According to r²SCAN, an In atom (with a share of the trapped electrons; neighbours O at 2.19, 2.21, 2.31 and 2.31 Å; nearest metal In at 2.83 Å; 3.45 Å from the defect) at interstitial H (charge -1; as a hydroxyl; nearest metals Ga at 2.5 Å, In at 2.7 Å, Zn at 3.0 Å, In at 3.4 Å and In at 3.5 Å) in amorphous InGaZnO₄ quenched at 270 K/ps (remark: such values missed their lab check, which had only other elements; a learned potential made the glass; it may ionize in a larger cell; metals trap two of the electrons, and in HSE06 such forms are almost never as stable as charge +1; the sign means little, as η is near 1) has a quadrupole coupling C_Q of ¹¹⁵In of -189 MHz and a field-gradient asymmetry η of 0.93.
At the HSE06 on r2SCAN geometries level, an In atom (with a share of the trapped electrons; neighbours O at 2.14, 2.19, 2.41 and 2.44 Å; nearest metal Ga at 2.98 Å; 1.62 Å from the defect) at an O vacancy (charge 0; the missing O was bonded to 1 In and 2 Ga; nearest metals In at 1.6 Å, Ga at 1.7 Å, Ga at 2.9 Å, In at 3.1 Å and Zn at 3.4 Å) in amorphous In-Ga-Zn oxide (In:Ga:Zn = 1:2:1) (remark: such values missed their lab check, which had only other elements; a learned potential made the glass; includes a lasting rearrangement of the glass; the sign means little, as η is near 1) shows a quadrupole coupling C_Q of ¹¹⁵In of 375 MHz and a field-gradient asymmetry η of 0.99.
At the LAK on r2SCAN geometries level, an In atom (bonded to 5 O; to 6 O without the defect; 2.68 Å from the defect) at interstitial H (charge -1; as a hydroxyl; nearest metals In at 2.7 Å, In at 2.8 Å, In at 2.9 Å, Ga at 2.9 Å and Ga at 2.9 Å) in amorphous phase of In-Ga-Zn-O with 2:1:1 cation stoichiometry (remark: such values missed their lab check, which had only other elements; a learned potential made the glass; metals trap two of the electrons, and in HSE06 such forms are almost never as stable as charge +1; includes a lasting rearrangement of the glass) shows a quadrupole coupling C_Q of ¹¹⁵In of -348 MHz.
According to LAK on r2SCAN geometries, an In atom (bonded to 5 O at 2.01 to 2.26 Å) in amorphous In-Ga-Zn oxide (In:Ga:Zn = 3:1:2) (defect-free, quenched sample 4) (remark: such values missed their lab check, which had only other elements; a learned potential made the glass) has a quadrupole coupling C_Q of ¹¹⁵In of -386 MHz.
At the r²SCAN level, an In atom (bonded to 6 O; 3.81 Å from the defect) at an O vacancy (charge +2; the missing O was bonded to 2 In and 1 Ga; nearest metals In at 2.1 Å, In at 2.4 Å, Ga at 2.6 Å, Ga at 3.6 Å and In at 3.7 Å) in amorphous In-Ga oxide (In:Ga = 1:1) (remark: such values missed their lab check, which had only other elements; a learned potential made the glass; includes a lasting rearrangement of the glass) shows a quadrupole coupling C_Q of ¹¹⁵In of -277 MHz and a field-gradient asymmetry η of 0.29.
According to LAK on r2SCAN geometries, an In atom (bonded to 6 O; to 5 O without the defect; 2.94 Å from the defect) at an O vacancy holding two H (charge +2; as one H on metal and a hydroxyl; the missing O was bonded to 3 In and 1 Zn; nearest metals In at 1.9 Å, In at 2.3 Å, Zn at 2.6 Å, In at 2.8 Å and In at 3.4 Å) in amorphous In-Ga-Zn oxide (In:Ga:Zn = 10:1:1) (remark: such values missed their lab check, which had only other elements; a learned potential made the glass) has a quadrupole coupling C_Q of ¹¹⁵In of -216 MHz.
At the HSE06 on r2SCAN geometries level, an In atom (bonded to 6 O; 3.86 Å from the defect) at interstitial H (charge -1; as a hydroxyl; nearest metals Ga at 2.5 Å, Ga at 2.5 Å, Ga at 2.7 Å, Ga at 3.0 Å and Ga at 3.1 Å) in amorphous InGaO_x (In/Ga = 1/5) (remark: such values missed their lab check, which had only other elements; a learned potential made the glass; metals trap two of the electrons, and in HSE06 such forms are almost never as stable as charge +1; includes a lasting rearrangement of the glass) shows a quadrupole coupling C_Q of ¹¹⁵In of 135 MHz.
According to LAK on r2SCAN geometries, an In atom (bonded to 5 O; 3.35 Å from the defect) at an O vacancy holding one H (charge +1; as H on metal; the missing O was bonded to 3 In; nearest metals In at 1.9 Å, In at 2.3 Å, In at 2.4 Å, In at 3.4 Å and In at 4.0 Å) in In₂O₃ with an amorphous structure (remark: such values missed their lab check, which had only other elements; a learned potential made the glass; the sign means little, as η is near 1) has a quadrupole coupling C_Q of ¹¹⁵In of 180 MHz.